DFT results

Calculations on the reaction RuCl(CO)* → RuCl* + CO* on Al-terminated RuAl(100) with rev-vdW-DF2 (remark: this method missed its lab check) yield an activation barrier relative to the adsorbed reactant of 1.60 eV.
With r²SCAN, we obtain for the $\mathrm{F_{O}}$-$\mathrm{H_{i}}$ complex in monoclinic hafnia (P2$_1$/c, No. 14) (minimum-energy configuration at every charge state) (remark: not checked against measurements) a relaxation volume for q = -2, E$_F$ at the VBM of 7.4 Å3, a defect relaxation volume in charge state -2 at E$_F$ = E$_{CBM}$ of 5.6 Å3, a change in formation energy per unit tensile biaxial strain in the (001) plane for charge state -2 with the Fermi level at the valence band maximum of -194 meV/% and a slope of defect formation energy vs. tensile strain, uniaxial stress along [100], charge -2, Fermi level at the valence band edge of -138 meV/%.
Calculations on an adlayer of N(CH3)2 on Hf/N-terminated HfN(100) (1.03 nm² cell) with optB88-vdW//rev-vdW-DF2 (remark: not checked against measurements; the program warned about an electronic state) yield a Ē_f per adsorbate (θ = 1.0 nm⁻², zero of energy: CH$_4$(g), NH$_3$(g), H$_2$(g)) of 0.42 eV, a Ē_f per adsorbate (θ = 1.9 nm⁻², zero of energy: CH$_4$(g), NH$_3$(g), H$_2$(g)) of 0.36 eV, a Ē_f per adsorbate (θ = 2.9 nm⁻², zero of energy: CH$_4$(g), NH$_3$(g), H$_2$(g)) of 0.31 eV, a Ē_f per adsorbate (θ = 3.9 nm⁻², zero of energy: CH$_4$(g), NH$_3$(g), H$_2$(g)) of 0.30 eV, a Ē_f per adsorbate (θ = 4.9 nm⁻², zero of energy: CH$_4$(g), NH$_3$(g), H$_2$(g)) of 0.33 eV and a Ē_f per adsorbate (θ = 5.8 nm⁻², zero of energy: CH$_4$(g), NH$_3$(g), H$_2$(g)) of 0.68 eV.
With ωB97M-V/SMD//B3LYP-D4, we obtain for the GeH$_2$(GeH$_3$)–OH + H$_3$PO$_4$ reaction in water (Ge–O cleavage, cluster model of Ge) (associative pathway, 3 additional explicit waters, etchant concentration 1 mol/L) (remark: this method missed its lab check; no saddle was found, so a constrained structure stands in for it) an electronic energy of TS2 (Ge-O bond cleavage) relative to the separated reactants of -36.6 kJ/mol.
Calculations on a surface Al atom (bonded to 3 O, and to Cl of the adsorbate; 0.5 Å above the adsorbate-free surface's top heavy atom) beside reacted Cl2 (split into Cl (on O) and Cl (on Al)) on bare, unpassivated (0001) surface of the α polymorph of Al$_2$O$_3$ (at a coverage of 0.73/nm²) with r²SCAN ΔSCF on r²SCAN+rVV10 geometries (remark: its lab check passed, but had no case like this; other products may be lower) yield an Al 2p3/2 binding energy shift relative to the substrate peak of -0.92 eV, an initial-state contribution to the Al 2p3/2 core-level shift relative to the substrate peak of -1.26 eV and a final-state term of ΔE$_B$(Al 2p3/2) relative to the substrate peak of 0.34 eV.
With r²SCAN on r²SCAN+rVV10 geometries, we obtain for 2H-WSe$_2$ (P63/mmc) doped on the Se site to As/(As + Se) = 6.25% (2.0×10²¹ cm⁻³) (periodically doped bulk layered solid, neutral dopants, cell held at the pristine r2SCAN+rVV10 size and shape, no spin-orbit interaction) (remark: not checked against measurements) an energy of the conduction valley at 0.25 of the way from K to H relative to the band edge (undoped host) of 0.255 eV, a change on doping in the energy of the conduction valley at 0.25 of the way from K to H relative to the band edge of -0.012 eV, a depth of the valence valley at K below the valence band edge (undoped host) of 0.225 eV and a change on doping in the depth of the valence valley at K below the valence band edge of 0.110 eV.
Calculations on a Zn atom (bonded to 4 O at 1.93 to 2.02 Å) in amorphous oxide with a metal composition of In:Ga:Zn = 5:1:6 (defect-free, melt-quenched sample 3) with HSE06 on r²SCAN geometries (remark: such values missed their lab check; a learned potential made the glass) yield a C_Q(⁶⁷Zn) of 15.1 MHz.
With HISS, we obtain for Fe-for-Ga substitution with extra H near the interface of a-SiO$_2$ capping a-InGaZnO$_4$ (model 2) (4.1 Å into the a-InGaZnO$_4$ from interface 1) (remark: one site in one model; an unsure charge correction; not checked against measurements) a dissociation energy for release of a free H atom, E$_F$ = E$_{VBM}$ of a-InGaZnO$_4$ of 6.25 eV.